First-principles data

Formula, Symmetry, System, Functional, Remark, Result
decomposition of adsorbed cyclo[CH(SiH₂)CHCHCHCH] to adsorbed cyclo[CH(SiH)CHCHCHCH] and adsorbed H on Si-terminated PtSi(011) (cell axes b < a < c), -, -, RPBE//rev-vdW-DF2, "the barrier may be too low, as DFT didn't follow the whole path", activation barrier from the adsorbed reactant 0.73 eV
"Si₂H₆–ScSi(010) adsorption system (scandium/silicon surface termination, Miller indices in the c < a < b setting)", -, -, optB88-vdW//rev-vdW-DF2, the same calculation in rev-vdW-DF2 missed its lab check, adsorption energy (negative if bound) -1.88 eV; formation energy (against SiH4(g) and H2(g)) -1.75 eV
magnesium-doped P6₃mc GaN with 2.08% substitution on the gallium sublattice (9.2×10²⁰ dopant atoms/cm³), -, "periodically repeated neutral dopants, lattice constants fixed at the undoped r2SCAN values, no SOC", LAK on r²SCAN geometries, not checked against measurements, "dopant scattering potential for holes (rms matrix element times cell volume, between states 0.61 Å⁻¹ apart and 0.17 eV from the band edge) 30 eV Å³"
added oxygen atom in amorphous Ta₂N, -, "zero-point energy omitted, average of the model structures", r2SCAN, "not checked against measurements; the glass itself settled at a site, which makes this unsure; a most stable site has a host atom moved to another place, and a lower one may have been missed; a learned potential made the glass", "solution energy at the most stable site (per atom, from triplet O2 gas) -4.24 eV"
gas-phase dissociative electron attachment e⁻ + i-C3F7OCH3 → (CF3)2CFOCH2 + H⁻, -, parent molecule: heptafluoroisopropyl methyl ether, r²SCAN-D4//ωB97X-D3(BJ), not checked against measurements, thermochemical threshold energy at 0 K 3.35 eV
clean Al(110) surface after uptake of 8.9 H atoms/nm², -, A = 0.90 nm² per surface cell, r²SCAN+rVV10, "a rebuilt layer, which a real surface needn't reach; from a provisional projection", mean ICOHP of the intact back bonds to Al before the modification (lifted surface Al bonded to 5 H of the added atoms) -2.68 eV; mean ICOHP of the intact back bonds to Al after the modification (lifted surface Al bonded to 5 H of the added atoms) -0.82 eV
rearranged OH-bearing amorphous InGaZnO₄ surface at an adsorbed HF coverage of 6.9 nm⁻², -, "removal of one surface atom as InF3(g), A = 1.16 nm² per surface cell", rev-vdW-DF2//r²SCAN+rVV10, "not checked against measurements; a rebuilt layer, which a real surface needn't reach; an upper bound; one patch of a glass that a learned potential made", "removal energy (at the easiest site found, with any ligands taken from the surface) 4.63 eV"
N dopant at the O site of amorphous In-Ga-O with cation ratio In:Ga = 1:1, -, in place of an O atom that had two Ga neighbors at 1.90 and 1.92 Å and one In neighbor at 2.24 Å, HSE06 (relaxed in HSE06), "a learned potential made the glass; not checked against measurements, and a related check on crystals missed; the RPA puts such levels lower in energy; one site in one model; may include the glass's own relaxation; includes a lasting rearrangement of the glass", transition level below conduction band (+1/-1) 0.76 eV
NbRuB, Pmma, "relaxed using the r2SCAN functional, b the shortest axis and a the longest", PBEsol, -, mean Fermi velocity 3.19 ×10⁵ m/s
SiHF2 adsorbed on Si-terminated hexagonal MoSi2(10-11), -, -, optB88-vdW//rev-vdW-DF2, "the same calculation in rev-vdW-DF2 missed its lab check; the surface itself rearranges; a pose with a barely broken bond is lower; some starts fell apart, so it may be short-lived", "formation energy (against HF(g), SiH4(g) and H2(g)) -3.06 eV"
F_O in amorphous In-Ga-Zn-O (In:Ga:Zn = 3:1:1), -, "relative to half a molecule each of F₂ and O₂, electron chemical potential at the CBM, O site with original nearest neighbours Ga at 1.85, 1.95 Å and In at 2.16 Å", HSE06 (relaxed in HSE06), a learned potential made the glass; not checked against measurements; one site in one model, formation energy (charge +1) -2.06 eV; formation energy (charge -1) 0.99 eV
wurtzite ZnO, P6₃mc, "substitutional Au impurity at the Zn site (Au_Zn), 0 charge state, S = 1/2, symmetry close to Cs", PBEsol on HSE06 geometries, -, net spin on all the Au atoms 0.34 electrons; net spin on all the O atoms 0.54 electrons; net spin on all the Zn atoms 0.13 electrons
α-quartz SiO₂, P3₂21, "O–Ge complex (Oᵢ–Ge_Si), charge state +2, total spin 1, approximate point group C1", PBEsol on HSE06 geometries, such values missed their lab check; not corrected for spin contamination; values under 150 MHz may be the supercell's, zero-field splitting D (spin-spin part only) 48163 MHz; size of the zero-field splitting E (spin-spin part only) 71 MHz
α-PbO2-type TiO2 with 1 Mg for Ti and 2 Ta for Ti in 8 formula units, -, "lowest arrangement found, stress-free", PBEsol, the same calculation in r2SCAN+rVV10 missed its lab check; these methods wrongly put other TiO2 phases below rutile; the α-PbO2-type cell's phonons weren't tested, energy relative to the rutile phase -18.2 meV per formula unit
third transition state in the aqueous cleavage of the Si-Si bond of Si(OH)3-SiH3 (a cluster model of silicon) by F⁻ with NH4⁺, -, "3 further explicit waters, etchant at 1 mol/L, its parts already together, associative path; at this point: H transfer", B3LYP-D4/C-PCM, -, Si-Si distance (bond to the leaving group) 4.012 Å; magnitude of the imaginary frequency 883 cm-1
WC, P6̄m2, "vacancy-assisted Co migration, at a C lattice site with a paired C vacancy, rich limits bounded by the pure elements or by spontaneously forming vacancies, no competing compounds included", r2SCAN, this method missed its lab check; diffusion in real samples may be far faster, activation energy of diffusion with equilibrium vacancies (W-rich) 4.74 eV; activation energy of diffusion with equilibrium vacancies (C-rich) 5.20 eV